Computed values

Calculations on Sr4NiZn3 [Pmm2, no. 25] with r2SCAN yield a K_0 of 27 GPa.
With r2SCAN+D4, we obtain for BiGeTe3 [R-3, no. 148] a K_0 of 21 GPa.
With r2SCAN, we obtain for LaWBO6 [P21, no. 4] a K_0 of 113 GPa.
With r2SCAN, we obtain for ThScSn [I4/mmm, no. 139] a K_0 of 79 GPa.